Simulation summary

1. Cd₂AsI in R3̄m: rev-vdW-DF2 (remark: doubtful: it includes the strain energy of another functional's geometry) formation energy -0.30 eV/atom
2. Zr₂V₂WRe in C2/m: DFT-r2SCAN (remark: doubtful: it includes the strain energy of another functional's geometry) formation energy -0.25 eV/atom
3. In3N2P in P3m1: PET-OMat-S (machine-learned potential) formation energy 0.09 eV/atom
4. Mo₂S₃Te in Imm2: DFT (LDA) (remark: doubtful: it includes the strain energy of another functional's geometry) formation energy -0.86 eV/atom